First-principles data

When a Si dangling bond (backed by one Ge, one O and one Si) near the interface of HfO2/SiO2 on Si0.5Ge0.5(001) strained to Si (0.7 Å into the Si0.5Ge0.5 from interface 1, the upper (001) face of Si0.5Ge0.5 against SiO2, total charge +1, reaction: Si-H → bare Si + H in a nearby bond) is calculated with r²SCAN (remark: one path at one site in one model; the same calculation in HSE06 missed its lab check), the ETS relative to neutral passivated site + hole at Si0.5Ge0.5 VBM is 3.09 eV and the relative energy of the final state, referenced to the neutral passivated site and a Si0.5Ge0.5 VBM hole is 2.30 eV.